PBEsol+DMFT predicts that trigonal Nb2Ta2CN3 (space group #156) has a largest lasting moment of a d shell in the paramagnet of 0.122 μB, a largest instantaneous moment of a d shell of 1.643 μB and a mass enhancement of the quasiparticles of 1.067.

PBEsol+DMFT gives HfTiN2 (space group R-3m) a largest lasting moment of a d shell in the paramagnet of 0.120 μB, a largest instantaneous moment of a d shell of 1.445 μB and a mass enhancement of the quasiparticles of 1.167.

PBEsol+DMFT predicts that cubic BaFeO3 (at p = 6 GPa) has a largest lasting moment of a d shell in the paramagnet of 3.760 μB and a largest instantaneous moment of a d shell of 3.922 μB.

PBEsol+DMFT gives hexagonal Ta-Ni-Al compound Ta2NiAl3 (space group #194) a largest lasting moment of a d shell in the paramagnet of 0.048 μB, a largest instantaneous moment of a d shell of 0.990 μB and a mass enhancement of the quasiparticles of 1.066.

PBEsol+DMFT predicts that monoclinic zirconium vanadium oxide (ZrVO4) (space group #7) has a largest lasting moment of a d shell in the paramagnet of 0.982 μB and a largest instantaneous moment of a d shell of 1.545 μB.

PBEsol+DMFT gives trigonal VTiSiC3 (space group #156) a largest lasting moment of a d shell in the paramagnet of 0.126 μB, a largest instantaneous moment of a d shell of 1.658 μB and a mass enhancement of the quasiparticles of 1.108.

PBEsol+DMFT gives cubic Ni-Zn compound Ni7Zn (space group #225) a largest lasting moment of a d shell in the paramagnet of 0.260 μB, a largest instantaneous moment of a d shell of 1.026 μB and a mass enhancement of the quasiparticles of 2.114.

PBEsol+DMFT predicts that trigonal rubidium magnesium rhodium chloride (RbMgRhCl6) (space group #149) has a largest lasting moment of a d shell in the paramagnet of 0.012 μB and a largest instantaneous moment of a d shell of 1.083 μB.

PBEsol+DMFT gives tetragonal Sc-Nb-Sn compound ScNbSn (space group #129) (in the ScNbGe lattice) a largest lasting moment of a d shell in the paramagnet of 0.135 μB, a largest instantaneous moment of a d shell of 1.730 μB and a mass enhancement of the quasiparticles of 1.045.

PBEsol+DMFT gives rhombohedral cobalt iodide (CoI3) (space group #148) a largest lasting moment of a d shell in the paramagnet of 0.040 μB and a largest instantaneous moment of a d shell of 1.293 μB.

PBEsol+DMFT gives tetragonal Zr-Pd-Au compound ZrPd2Au (space group #139) a largest lasting moment of a d shell in the paramagnet of 0.009 μB, a largest instantaneous moment of a d shell of 0.726 μB and a mass enhancement of the quasiparticles of 1.006.

PBEsol+DMFT gives rhombohedral bismuth ferrite (space group #161) a largest lasting moment of a d shell in the paramagnet of 4.687 μB and a largest instantaneous moment of a d shell of 4.715 μB.

PBEsol+DMFT gives TaMoAu (space group Cmmm) a largest lasting moment of a d shell in the paramagnet of 0.120 μB, a largest instantaneous moment of a d shell of 1.724 μB and a mass enhancement of the quasiparticles of 1.071.

PBEsol+DMFT gives orthorhombic Nb-V-Mn compound NbVMn2 (space group #65) a largest lasting moment of a d shell in the paramagnet of 0.137 μB, a largest instantaneous moment of a d shell of 1.869 μB and a mass enhancement of the quasiparticles of 1.260.

PBEsol+DMFT predicts that V3Co (space group Pm-3n) has a largest lasting moment of a d shell in the paramagnet of 0.148 μB, a largest instantaneous moment of a d shell of 1.871 μB and a mass enhancement of the quasiparticles of 1.315.

PBEsol+DMFT predicts that tetragonal Ti-Ir-Zn compound Ti4IrZn3 (space group #123) has a largest lasting moment of a d shell in the paramagnet of 0.196 μB, a largest instantaneous moment of a d shell of 1.700 μB and a mass enhancement of the quasiparticles of 1.221.

PBEsol+DMFT predicts that CrTe2 (space group Pa-3) has a largest lasting moment of a d shell in the paramagnet of 3.862 μB and a largest instantaneous moment of a d shell of 4.022 μB.

PBEsol+DMFT predicts that orthorhombic Sc-Pt-Ni-Cu compound ScPtNiCu (space group #47) has a largest lasting moment of a d shell in the paramagnet of 0.028 μB, a largest instantaneous moment of a d shell of 0.985 μB and a mass enhancement of the quasiparticles of 1.102.

PBEsol+DMFT gives cubic PdSe2 (palladium diselenide) (space group #205) a largest lasting moment of a d shell in the paramagnet of 0.073 μB, a largest instantaneous moment of a d shell of 0.895 μB and a mass enhancement of the quasiparticles of 1.085.

PBEsol+DMFT gives Fe8Co2SnSi (space group I4/mmm) a largest lasting moment of a d shell in the paramagnet of 2.424 μB and a largest instantaneous moment of a d shell of 2.691 μB.

PBEsol+DMFT gives orthorhombic V3CN2 (space group #46) a largest lasting moment of a d shell in the paramagnet of 0.090 μB, a largest instantaneous moment of a d shell of 1.700 μB and a mass enhancement of the quasiparticles of 1.202.

PBEsol+DMFT predicts that cubic Mn-Co-Sn compound Mn2CoSn (space group #216) (biaxially strained by -1% in the (111) plane) has a largest lasting moment of a d shell in the paramagnet of 3.529 μB and a largest instantaneous moment of a d shell of 3.685 μB.

PBEsol+DMFT predicts that Hf3MoC4 (space group Cmmm) has a largest lasting moment of a d shell in the paramagnet of 0.159 μB, a largest instantaneous moment of a d shell of 1.741 μB and a mass enhancement of the quasiparticles of 1.063.

PBEsol+DMFT predicts that marcasite iron disulfide (space group #58) has a largest lasting moment of a d shell in the paramagnet of 0.025 μB and a largest instantaneous moment of a d shell of 1.416 μB.

PBEsol+DMFT gives Nb5Fe (space group P4/mmm) (+0.8% biaxial strain in the (001) plane) a largest lasting moment of a d shell in the paramagnet of 0.674 μB, a largest instantaneous moment of a d shell of 1.961 μB and a mass enhancement of the quasiparticles of 1.391.

PBEsol+DMFT gives MnFeCoSi (space group F-43m) a largest lasting moment of a d shell in the paramagnet of 3.007 μB and a largest instantaneous moment of a d shell of 3.273 μB.

PBEsol+DMFT predicts that orthorhombic hafnium titanium tungsten nitride (HfTi2WN4) (space group #25) has a largest lasting moment of a d shell in the paramagnet of 0.199 μB, a largest instantaneous moment of a d shell of 1.458 μB and a mass enhancement of the quasiparticles of 1.144.

PBEsol+DMFT predicts that ferroselite (iron diselenide) has a largest lasting moment of a d shell in the paramagnet of 0.066 μB and a largest instantaneous moment of a d shell of 1.505 μB.

PBEsol+DMFT predicts that tetragonal Rh-Cu-Al compound Rh2CuAl (space group #123) has a largest lasting moment of a d shell in the paramagnet of 0.113 μB, a largest instantaneous moment of a d shell of 1.162 μB and a mass enhancement of the quasiparticles of 1.191.

PBEsol+DMFT gives orthorhombic V-Mo compound V2Mo (space group #69) a largest lasting moment of a d shell in the paramagnet of 0.253 μB, a largest instantaneous moment of a d shell of 1.887 μB and a mass enhancement of the quasiparticles of 1.258.

PBEsol+DMFT predicts that cubic Ti-Au-In compound TiAuIn (space group #216) has a largest lasting moment of a d shell in the paramagnet of 0.007 μB and a largest instantaneous moment of a d shell of 1.663 μB.

PBEsol+DMFT gives trigonal strontium manganese antimonide (SrMn2Sb2) (space group #164) (biaxially strained by -2% in the (0001) plane) (remark: not the ground state) a largest lasting moment of a d shell in the paramagnet of 3.576 μB and a largest instantaneous moment of a d shell of 3.714 μB.